Compound	Space group	System	Functional	Remark	Result	lab value
orthorhombic Cd2MgS3	Imm2	-	PET-OMAD-S (machine-learned potential)	without LO-TO splitting	highest optical phonon frequency at Γ 337 cm⁻¹	-
rock-salt titanium carbide	-	applied [110]–[001] shear of +1.12%	GFN1-xTB (tight binding)	-	strain energy E_s 0.535 meV atom⁻¹; shear stress 1.556 GPa	-
fluorite-type strontium fluoride	-	at p = 6 GPa	GGA-PBEsol	-	incompressibility 100 GPa	SrF2 (Fm-3m) at ambient pressure: bulk modulus = 69.1 GPa (isothermal, piston-cylinder compression)
cubic Nb3Au5	Im-3m	-	GGA-PBEsol	-	average volume per atom 17 Å^3/atom	-